{"formula": "2H-tungsten ditelluride", "xc": "r2SCAN shifted to the HSE06 gap + spin-orbit coupling", "computed optical absorption onset relative to Eg [eV]": 0.09, "energy at which direct absorption first reaches 10 per micrometre [eV]": 1.72, "direct optical absorption coefficient α at λ = 589 nm [per μm]": 23, "photovoltaic efficiency limit of a 0.5 μm film from direct optical transitions [%]": 29.8}
{"formula": "In2Pt3As", "sg": "Cmcm, #63", "xc": "DFT-r2SCAN", "reflectivity (450 nm) [%]": 50, "reflectivity (550 nm) [%]": 56, "reflectivity (633 nm) [%]": 60, "reflectivity (650 nm) [%]": 61}
{"formula": "CoNiGeO4", "sg": "P4122, #91", "xc": "r2SCAN+U", "cell volume per atom [Å³/atom]": 10.3}
{"formula": "C12H8F6O3", "sg": "P-1, #2", "xc": "r2SCAN+rVV10 shifted to the HSE06 gap", "n∞": 1.67, "electronic contribution to the dielectric constant": 2.80, "real refractive index (589 nm)": 1.71, "Δn (long-wavelength limit)": 0.346, "birefringence at 589 nm": 0.400, "Abbe number": 21}